Calculations on rock-salt indium(III) phosphide with revPBE (remark: doubtful: it includes the strain energy of another functional's geometry) yield an E − EZB of 271.4 meV atom⁻¹.
Calculations on siderite (ferrous carbonate) (R-3c) ((0001) plane strained biaxially by +0.8%) with PBEsol yield a magnetic moment of 0.80 μ_B/atom.
Calculations on InAlPCl (R3m) with PBE+D3(BJ) yield an atomic volume of 22.8 Å³/atom.
With PBE, we obtain for ordered Hf1.5Zr0.5N (Amm2) ((001) plane strained biaxially by -1%) a first-shell Hf bond distance (max.) of 2.249 Å and a strain along the (001) plane normal of 0.619 %.
With CHGNet 0.3.0 (machine-learned potential), we obtain for TiBiFe2O6 (R3) an atomic volume of 12.1 Å³/atom.
With vdW-DF-C09, we obtain for GaB3N2P2 (R3m) (remark: doubtful: it includes the strain energy of another functional's geometry) a formation energy of -0.56 eV/atom.
With revPBE, we obtain for wurtzite cuprous chloride (P63mc) ([1-100] axis strained uniaxially by -0.8%) an average electron effective mass of 0.29 m₀. In experiments on unstrained CuCl (γ, F-43m), the electron mass is 0.415 m_e.
With revPBE, we obtain for monocalcium silicate (CaSiO3) (Pm-3m) (using the PbSiO3 cell parameters) a B0 of 117 GPa. In experiments on unstrained CaSiO3 (cubic perovskite, Pm-3m), the bulk modulus is 236 GPa (300 K, isothermal, compression).
With optB86b-vdW, we obtain for gamma-sodium ferrite (initialized in the P212121 phase) (remark: not the ground state; doubtful: it includes the strain energy of another functional's geometry) a formation energy of -1.46 eV/atom. As measured, NaFeO2 (phase not stated) has a formation enthalpy of -706.1 kJ/mol (298.15 K).
With r2SCAN, we obtain for K2Sn2Se5 (C2/c) (at 3 GPa) an average electron effective mass of 0.44 m₀.
With PBEsol, we obtain for ScCoO3 (P63/mmc) (at 3 gigapascals) a volumetric mass density of 4.916 g/cm3, an avg. NN distance rNN of 1.913 Å and a shortest Co–X distance (X any atom) of 1.861 Å.
With r2SCAN+D4, we obtain for Ga3B3N5As (P3m1) ((0001) plane strained biaxially by -1.6%) a theoretical Eg of 0.00 eV.
Calculations on Nb2CoCuSn2 (P3m1) ([1-100] axis strained uniaxially by +3%) with PBEsol yield an avg. transverse strain εT of -1.450 %.
With rev-vdW-DF2, we obtain for LiC12 (P6/mmm) a theoretical Eg of 0.00 eV. Experimentally, LiC12 (P6/mmm) has a band gap of 0 eV (a metal, no gap).
Calculations on Mg3Zn2O5 (C2/m) (+1.5% uniaxial strain along [001]) with PBE (remark: doubtful) yield a directional harmonic mean hole mass ⟨1/mh*⟩⁻¹ of 0.982 m₀.
Calculations on TiPdSi2 (P21/m) with PBEsol yield a formation energy of -0.56 eV/atom.
With PBEsol, we obtain for Ba2HfRuO6 (Fm-3m) ([001] axis strained uniaxially by +0.75%) a theoretical Eg of 0.00 eV.
With PBEsol, we obtain for rock-salt sodium fluoride (Fm-3m) a B0 of 50 GPa. Experiment gives it a bulk modulus of 49 GPa (polycrystal, 298 K).
With LAK, we obtain for Bi2FeAlO6 (R3) (remark: not the ground state) an average electron effective mass of 2.46 m₀.
Calculations on La2RuAlO6 (I4/m) with LDA yield a DOS within ~0.2 eV of EF of 0.466 states/eV per atom, a spin polarisation near the Fermi level of -68.64 % and a maximum atom-resolved spin moment of 0.687 Bohr magnetons.
With RPBE, we obtain for ZrTa (Cmmm) a B0 of 133 GPa.
With PBEsol, we obtain for ZrTi3Mo4Si8 (C2) (-1.5% uniaxial strain along [100]) an atomic volume of 14.9 Å³/atom.
With PBEsol, we obtain for GeSi2 (I-4m2) a G_VRH of 58.96 GPa, a polycrystalline Young's modulus (Hill) of 143.8 GPa, a C11 of 172.0 GPa, a C12 of 28.90 GPa and a C13 of 55.94 GPa.
With PET-MAD-S 1.6 (machine-learned potential), we obtain for ordered In0.5Ga0.5S (P4/mmm) a C44 of 24.10 GPa.